1. TaSi2 [P6222], Cu on Ta's site at the stacking fault on (0001), with a shift of 1/6[2-1-10]: DFT-r2SCAN Bader charge on Cu at the site closest to the fault plane -0.07 e, nearest-neighbor distance of Cu on the site nearest the fault plane 2.375 Å, QTAIM charge of Cu at a site remote from the fault 0.00 e, Cu nearest-neighbour distance far from the fault plane 2.428 Å, V_rel (far from the fault) -1.0 Å³
2. HfC [Fm-3m], Cu migration by the vacancy mechanism, on C's site, paired with a vacancy of C: DFT-r2SCAN q_Bader(Cu) at the transition state -0.84 e, m_Cu at the TS 0.0 μ_B, transition-state relaxation volume 15.9 Å³, nearest copper-carbon distance at the transition state 2.03 Å, nearest copper-hafnium distance at the transition state 2.45 Å
3. Ta [P42/mnm], interstitial Cu: DFT-r2SCAN partial charge on copper from Bader analysis -1.24 e, Cu site moment, m(Cu) 0.0 μ_B, defect relaxation volume 14.4 Å³, minimum Cu-Ta distance 2.28 Å
4. Ir [Fm-3m], Cu migration by the vacancy mechanism, on Ir's site, paired with a vacancy of Ir: DFT-r2SCAN Bader charge on Cu in the most stable configuration 0.38 e, magnetic moment of Cu in the lowest-energy state 0.0 μ_B, defect relaxation volume in the ground state -7.2 Å³, shortest Cu-Ir distance in the lowest-energy state 2.71 Å
5. clean Cu(111), surface Cu atom (bonded to H and 9 Cu; level with the adsorbate-free surface's top heavy atom; one of 4 alike) beside the adsorbed product of the step H2 → H* + H* (H2 dissociates at a bond to H), coverage 1.14 × 10¹⁴ cm⁻²: r²SCAN on r²SCAN+rVV10 geometries (remark: the product may have lower forms) atoms-in-molecules (AIM) charge on Cu in the ground state 0.07 e, Cu Bader charge (core-hole state, incl. hole charge) 0.56 e
6. hexagonal molybdenum monophosphide (MoP) [P-6m2, No. 187], Cu diffusion via vacancies, substituting for P, as a complex with a vacant P site: DFT-r2SCAN Bader charge on Cu in the most stable configuration -0.35 e, magnetic moment of Cu in the lowest-energy state 0.0 μ_B, defect relaxation volume in the ground state -4.8 Å³, shortest Cu-Mo distance in the lowest-energy state 2.52 Å, shortest Cu-P distance in the lowest-energy state 3.11 Å
7. cubic zirconium(III) nitride (ZrN) [Fm-3m, No. 225], migration of the Cu interstitial: DFT-r2SCAN q_Bader(Cu) at the transition state 0.19 e, m_Cu at the TS 0.0 μ_B, transition-state relaxation volume 18.0 Å³, nearest copper-nitrogen distance at the transition state 1.82 Å, nearest copper-zirconium distance at the transition state 2.19 Å
8. interstitial Cu atom in hydrogenated amorphous carbon (a-C:H) containing 36 at.% H, q = 0, ensemble mean over amorphous models, lowest-energy site in each: DFT-r2SCAN (remark: the glass is a bond-switching model) Bader partial charge of copper 0.49 e, total magnetic moment 1 μ_B
9. an extra Cu atom in porous organosilicate glass (SiCOH) with two methyl groups to three Si, charge 0, mean over cells' lowest sites: DFT-r2SCAN (remark: the glass is a bond-switching model) Bader partial charge of copper 0.05 e, total magnetic moment 1 μ_B
10. interstitial Cu in amorphous Ta36Si14N50, initial guess: largest voids, structure relaxed, mean across sites: DFT-r2SCAN (remark: a learned potential made the glass) electrons lost by Cu at the lowest-barrier hop's transition state (Bader analysis) 0.19 e, Bader volume of Cu at the saddle point of the lowest-barrier hop 12.8 Å³, magnetic moment of Cu at the saddle point of the lowest-barrier hop 0.0 μ_B, NN distance of Cu (saddle point, lowest-barrier hop) 1.97 Å
11. hexagonal AlNTi2 [P63/mmc, No. 194], migration of the Cu interstitial: DFT-r2SCAN Bader charge on Cu in the most stable configuration -2.60 e, magnetic moment of Cu in the lowest-energy state 0.0 μ_B, defect relaxation volume in the ground state 9.0 Å³, shortest Cu-Al distance in the lowest-energy state 2.19 Å, shortest Cu-Ti distance in the lowest-energy state 2.78 Å
12. single Cu adatom on a free-standing h-BN monolayer containing a divacancy, adsorbed state, relaxed: r²SCAN+rVV10 Bader partial charge of copper 0.53 e, Cu magnetic moment (Hirshfeld) 0.29 μ_B, total magnetic moment 1 μ_B, minimum Cu–N distance 1.86 Å, minimum Cu–B distance 2.05 Å